BEEF-vdW run on β-Al2TiO5 (Cmcm), point defect As_{Al}, on 1 of 12 sublattice sites (remark: doubtful: it includes the strain energy of another functional's geometry) finished: substitution energy = 6.26 eV
HSE06 run on Cu2CdSiS2Se2 (C2), Hg substituting for Cd, 1 in 4 (remark: doubtful: it includes the strain energy of another functional's geometry) finished: substitution energy = 0.97 eV
PET-MAD-S 1.6 (machine-learned potential) run on Zr3GeO8 (I-42m), point defect Pd_{Zr} (4-fold site), on 1 of 12 sublattice sites finished: substitution energy = 11.45 eV
PBEsol run on In2Si2O7 (C2/m), Hg substituting for In, 1 in 6 finished: substitution energy = 4.76 eV
HSE06 run on A15 Cr3Ir, point defect Nb_{Cr}, on 1 of 24 sublattice sites finished: substitution energy = -1.51 eV
HSE06 run on MgMnP (P4/nmm), point defect Ag_{Mg}, on 1 of 8 sublattice sites (remark: doubtful) finished: substitution energy = 0.93 eV
r²SCAN run on RbNaMg2Bi2 (P4mm), Be substituting for Mg, 1 in 8 finished: substitution energy = 1.72 eV
r²SCAN+SOC run on TiNbGe (I4/mmm), W substituting for Nb, 1 in 10 (remark: doubtful: it includes the strain energy of another functional's geometry) finished: substitution energy = 0.57 eV
r²SCAN run on CoAlSi (P21/m), Cu substituting for Co, 1 in 12 finished: substitution energy = 1.08 eV
r²SCAN run on Rh2CoAl4 (P4/mmm), Ni substituting for Rh (site 1 of 2), 1 in 8 finished: substitution energy = 0.63 eV
r²SCAN+SOC run on Yb3Si5 (P31m), point defect Zn_{Si} (3-fold site), on 1 of 15 sublattice sites (remark: doubtful: it includes the strain energy of another functional's geometry) finished: substitution energy = 0.69 eV
PBEsol run on MgHgZn2S4 (I-42m), Se substituting for S, 1 in 16 finished: substitution energy = 0.31 eV
r²SCAN+rVV10 run on Zn3Ta2O8 (C2/c), point defect Cr_{Ta}, on 1 of 4 sublattice sites (remark: doubtful: it includes the strain energy of another functional's geometry) finished: substitution energy = 4.91 eV
PBEsol run on stannite-type Cu2ZnSnSe4, point defect W_{Sn}, on 1 of 4 sublattice sites (remark: doubtful) finished: substitution energy = 2.14 eV
HSE06 run on A15 V3Ir (Pm-3n), Zn substituting for Ir, 1 in 8 (remark: doubtful: it includes the strain energy of another functional's geometry) finished: substitution energy = 2.93 eV
r²SCAN run on Ti4InC2P (P-6m2), Ta substituting for Ti (site 2 of 2), 1 in 16 finished: substitution energy = 0.28 eV
PBEsol run on RbCl2F (Cm), point defect O_{F}, on 1 of 9 sublattice sites finished: substitution energy = 2.63 eV
PBEsol run on Ti2NbSn (P42/mmc), point defect As_{Sn}, on 1 of 8 sublattice sites finished: substitution energy = -0.77 eV
r²SCAN run on Zn4SSe2Te (Amm2), In substituting for Zn (next to 2 Se and 2 Te), 1 in 16 finished: substitution energy = 1.77 eV
LDA run on In2AsSb (I-42d), point defect P_{As}, on 1 of 8 sublattice sites (remark: doubtful: it includes the strain energy of another functional's geometry) finished: substitution energy = 0.02 eV
PET-OMat-S (machine-learned potential) run on low-temperature orthorhombic La2CuO4, point defect Ga_{Cu}, on 1 of 4 sublattice sites finished: substitution energy = -2.07 eV
r²SCAN run on Bi4Si3O12 (I-43d), Rh substituting for Si, 1 in 6 finished: substitution energy = 9.28 eV
PBEsol run on Ni2GeO4 (Fd-3m), point defect Rh_{Ge}, on 1 of 4 sublattice sites (remark: doubtful) finished: substitution energy = 3.61 eV
LDA run on ferroelectric LiTaO3 (R3c), B substituting for Li, 1 in 8 (remark: doubtful: it includes the strain energy of another functional's geometry) finished: substitution energy = 3.91 eV